Calculated properties

Compound	System	Theory	Remark	Result
hydroxylated alpha-Al2O3 (0001) carrying 15.3 × 10¹⁴ bridging OH/cm²	band of the Mo-F stretch of F bonded to Mo (2 modes per cell) at the reacting site before the step O-MoF5* + H2O → O-MoF4(OH)* + HF (earlier: MoF6 binds at O-H and loses F as HF), cell covering 1.4 square nanometres	r2SCAN+rVV10	such values missed their lab check in r2SCAN+rVV10	intensity-weighted ⟨ν̃_harm⟩ 690 cm⁻¹; ω_harm (D in place of H) 684 cm⁻¹
alpha-quartz SiO2	nearest-neighbor P_Si–O_i pair, charge +1, C1 symmetry, local vibrational mode: the 2nd highest of 2, shared by the defect's P and O, in a phonon gap	PBEsol at r2SCAN's lattice	its lab check passed, but had no case like this	harmonic wavenumber ν̃ 903 cm⁻¹
β-Si3N4(0001) with 6.0 NH2 and 6.0 NH per nm²	band of the antisymmetric C-H stretch of CH3 bonded to Si (6 modes per cell) at the reacting site after the step N-H* + SiMe3Cl → N-SiMe3* + HCl, 1.5 nm² cell	PBEsol	such values missed their lab check in r2SCAN+rVV10; the product may have lower forms	intensity-weighted ⟨ν̃_harm⟩ 3030 cm⁻¹
clean Si(001)-2×1	band of the Ge-Si stretch of SiH3 bonded to Ge (mixed with the motion of the slab's own bonds; one mode per cell) at the reacting site after the step SiH4(g) → SiH3* + H* (at neighbouring atoms of two dimers in one row (bare Ge and bare Ge)), 2.4 nm² cell	r2SCAN+rVV10	the product may have lower forms	band position (harmonic approximation) 352 cm⁻¹; ω_harm (D in place of H) 341 cm⁻¹